First-principles data

formula; case; functional; remark; result
crystalline InAlP2 (P-4m2) with 3.4×10²⁰ cm⁻³ of Mg impurities at 3.12% Al-site occupancy; non-SOC calculation, ordered alloy host at its undoped r2SCAN lattice constants, periodic neutral impurity array; DFT (r2SCAN); the same calculation in HSE06 missed its lab check; "optical effective mass (undoped host with as many holes in rigid bands) 0.589 m_e; unscreened plasma energy (undoped host with as many holes in rigid bands) 0.893 eV"
Sb-site-doped AlSb (F-43m) with 2.7×10²⁰ Si atoms per cm³ (1.56% of that sublattice); ordered neutral dopants, r2SCAN+rVV10 lattice parameters of the pristine host, spin-orbit coupling neglected; TASK on r2SCAN geometries; the same calculation in HSE06 missed its lab check; "optical effective mass (undoped host with as many holes in rigid bands) 0.394 m_e; unscreened plasma energy (undoped host with as many holes in rigid bands) 0.967 eV"
P-site-doped AlP (F-43m) with 3.8×10²⁰ C atoms per cm³ (1.56% of that sublattice); periodic dopants in the neutral charge state, lattice vectors of the r2SCAN-relaxed undoped host, spin-orbit effects omitted; TASK on r2SCAN geometries; the same calculation in HSE06 missed its lab check; "optical effective mass (undoped host with as many holes in rigid bands) 0.618 m_e; unscreened plasma energy (undoped host with as many holes in rigid bands) 0.921 eV"
Si3Ge (P-4m2) with Sb on 1.56% of the Ge sites (1.9×10²⁰ cm⁻³); ordered alloy, periodic array of neutral dopants, at the undoped r2SCAN lattice, no spin-orbit coupling; DFT (r2SCAN); "the same calculation in HSE06 missed its lab check; the sampled k-points may miss some valleys"; "optical effective mass (undoped host with as many electrons in jellium) 0.451 m_e; unscreened plasma energy (undoped host with as many electrons in jellium) 0.759 eV"
Ta-doped cubic SrTiO3 (Pm-3m) with 6.25% of the Ti sites substituted (1.0×10²¹ cm⁻³); periodic dopants in the neutral charge state, lattice vectors of the r2SCAN-relaxed undoped host, spin-orbit effects omitted; DFT (r2SCAN); "the same calculation in HSE06 missed its lab check; forms that distort the whole host were lower"; "optical effective mass (undoped host with as many electrons in rigid bands) 0.737 m_e; unscreened plasma energy (undoped host with as many electrons in rigid bands) 1.40 eV"
GaP (F-43m) with 6.25% of the P atoms replaced by Te (1.5×10²¹ cm⁻³); periodic dopants in the neutral charge state, lattice vectors of the r2SCAN-relaxed undoped host, spin-orbit effects omitted; LAK on r2SCAN geometries; "the same calculation in HSE06 missed its lab check; the sampled k-points may miss some valleys"; "optical effective mass (undoped host with as many electrons in jellium) 0.431 m_e; unscreened plasma energy (undoped host with as many electrons in jellium) 2.22 eV"